Calculated properties

- clean TiN(100), pivalic acid adsorbed, surface cell area 1.16 nm²: r2SCAN+rVV10 μ_cell(after adsorption) − μ_cell(before adsorption), positive for the positive end outward 0.21 e Å, adsorption-induced work function change -0.34 eV, ZPE correction to the adsorption energy -0.04 eV, ΔS_ads (harmonic, 250 °C, 1 bar) -186 J/(mol K)
- methylated amorphous SiO2 (a model of SiOCH), with 2.8 Si-CH3 and 1.4 OH per nm², (cyclopentadienyl)tris(dimethylamido)hafnium adsorbed, 1.45 nm² cell: r2SCAN+rVV10 (remark: one patch of a glass that a learned potential made; the slab may have a lower form) μ_cell(after adsorption) − μ_cell(before adsorption), positive for the positive end outward 0.46 e Å, ZPE correction to the adsorption energy 0.04 eV, ΔS_ads (harmonic, 250 °C, 1 bar) -225 J/(mol K)
- a-HfO2 (6.7 OH/nm²), AsH3 adsorbed, surface cell area 1.19 nm²: r2SCAN+rVV10 (remark: one patch of a glass that a learned potential made) μ_cell(after adsorption) − μ_cell(before adsorption), positive for the positive end outward 0.08 e Å, ZPE correction to the adsorption energy 0.04 eV, ΔS_ads (harmonic, 250 °C, 1 bar) -125 J/(mol K)
- bare Cu(111) slab, dicarbonyl(methylcyclopentadienyl)(nitrosyl)molybdenum adsorbed, surface cell area 0.88 nm²: r2SCAN+rVV10 μ_cell(after adsorption) − μ_cell(before adsorption), positive for the positive end outward 0.60 e Å, adsorption-induced work function change -1.22 eV, ZPE correction to the adsorption energy -0.04 eV, ΔS_ads (harmonic, 250 °C, 1 bar) -199 J/(mol K)
- a-Al2O3 (7.2 OH/nm²), PCl3 adsorbed, surface cell area 1.11 nm²: r2SCAN+rVV10 (remark: includes a surface proton's move; one patch of a glass that a learned potential made; the slab has a lower form) μ_cell(after adsorption) − μ_cell(before adsorption), positive for the positive end outward -0.25 e Å, ZPE correction to the adsorption energy 0.05 eV, ΔS_ads (harmonic, 250 °C, 1 bar) -169 J/(mol K)
- a-MoO3 surface (4.1 OH nm⁻²) representing the native oxide of molybdenum, H2O adsorbed on a full inhibitor layer of (dimethylamino)trimethylsilane (bound by SiMe3(NMe2) + H* → SiC3H9* + C2H7N; 2.7 per nm²), surface cell area 1.46 nm²: r2SCAN+rVV10 (remark: one patch of a glass that a learned potential made) μ_cell(after adsorption) − μ_cell(before adsorption), positive for the positive end outward -0.15 e Å, ZPE correction to the adsorption energy 0.09 eV, ΔS_ads (harmonic, 250 °C, 1 bar) -138 J/(mol K)
- bare W(110) slab, bis(dimethylamino)dimethylsilane adsorbed, surface cell area 1.13 nm²: r2SCAN+rVV10 μ_cell(after adsorption) − μ_cell(before adsorption), positive for the positive end outward 1.18 e Å, adsorption-induced work function change -1.89 eV, ZPE correction to the adsorption energy 0.05 eV, ΔS_ads (harmonic, 250 °C, 1 bar) -247 J/(mol K)
- Ru(0001) + (2×2)-O_hcp at θ = 1/4, MoOCl4 adsorbed, surface cell area 1.01 nm²: r2SCAN+rVV10 μ_cell(after adsorption) − μ_cell(before adsorption), positive for the positive end outward -0.42 e Å, adsorption-induced work function change 0.74 eV, ZPE correction to the adsorption energy 0.02 eV, ΔS_ads (harmonic, 250 °C, 1 bar) -193 J/(mol K)
- bare Mo(110) slab, methoxo(methyl)bis(methylcyclopentadienyl)hafnium adsorbed, surface cell area 1.12 nm²: r2SCAN+rVV10 (remark: crowded by its periodic images; the adsorbed molecule has a nearly broken bond) μ_cell(after adsorption) − μ_cell(before adsorption), positive for the positive end outward 0.87 e Å, adsorption-induced work function change -1.45 eV, ZPE correction to the adsorption energy -0.17 eV, ΔS_ads (harmonic, 250 °C, 1 bar) -253 J/(mol K)
- a-Si2N2O (NH2: 1.7 nm⁻², OH: 3.4 nm⁻², NH: 3.4 nm⁻²), Si2H6 adsorbed, surface cell area 1.18 nm²: r2SCAN+rVV10 (remark: one patch of a glass that a learned potential made; the slab has a lower form) μ_cell(after adsorption) − μ_cell(before adsorption), positive for the positive end outward -0.09 e Å, ZPE correction to the adsorption energy 0.04 eV, ΔS_ads (harmonic, 250 °C, 1 bar) -142 J/(mol K)
- chlorine-passivated Si0.5Ge0.5(100)-(2×1) surface with a single Cl on every dimer atom, AsH3 adsorbed, surface cell area 1.22 nm²: r2SCAN+rVV10 (remark: one random arrangement of the alloy) μ_cell(after adsorption) − μ_cell(before adsorption), positive for the positive end outward 0.00 e Å, ZPE correction to the adsorption energy 0.02 eV, ΔS_ads (harmonic, 250 °C, 1 bar) -106 J/(mol K)
- β-Si3N4(0001) with 6.0 OH and 6.0 NH per nm², carrying the product of O-H* + Ru(tmm)(CO)3 → O-Ru(CO)3(tmm·H)*, H2 adsorbed, surface cell area 1.50 nm²: r2SCAN+rVV10 (remark: the slab has a lower form) μ_cell(after adsorption) − μ_cell(before adsorption), positive for the positive end outward 0.00 e Å, ZPE correction to the adsorption energy 0.06 eV, ΔS_ads (harmonic, 250 °C, 1 bar) -71 J/(mol K)
- (110) face of silicon in which every outermost atom carries one hydrogen atom, B2H6 adsorbed, surface cell area 1.25 nm²: r2SCAN+rVV10 μ_cell(after adsorption) − μ_cell(before adsorption), positive for the positive end outward 0.01 e Å, ZPE correction to the adsorption energy 0.02 eV, ΔS_ads (harmonic, 250 °C, 1 bar) -112 J/(mol K)
- hydroxylated (-111) surface of monoclinic ZrO2, with 4.5 bridging OH groups per nm², (1-ethyl-1,4-cyclohexadiene)(ethylbenzene)ruthenium adsorbed, surface cell area 1.33 nm²: r2SCAN+rVV10 μ_cell(after adsorption) − μ_cell(before adsorption), positive for the positive end outward 0.33 e Å, ZPE correction to the adsorption energy 0.02 eV, ΔS_ads (harmonic, 250 °C, 1 bar) -199 J/(mol K)
- Ge(100)-2×1:H, with a single H on every dimer atom, (dimethylamino)trimethylsilane adsorbed, surface cell area 1.28 nm²: r2SCAN+rVV10 μ_cell(after adsorption) − μ_cell(before adsorption), positive for the positive end outward 0.16 e Å, ZPE correction to the adsorption energy 0.01 eV, ΔS_ads (harmonic, 250 °C, 1 bar) -167 J/(mol K)